## tetragonal TaWSi4 (P4/mmm)
LDA results
remark: doubtful: it includes the strain energy of another functional's geometry
enthalpy of formation: -0.5 eV atom⁻¹

## AuCu3-type lanthanum tristannide
PBE results
enthalpy of formation: -0.6 eV atom⁻¹
measured: formation enthalpy = -253 kJ/mol (AuCu3 type, 298 K, calorimetry)